Computed values

| crystal | symmetry | method | magnitude of e²qQ/h at the Mg site [MHz] | Mg NQR frequency ν$_{NQR}$ (highest line) [MHz] |
|---|---|---|---|---|
| Cs2MgH4 | I4/mmm | r2SCAN | 10.4 | 3.12 |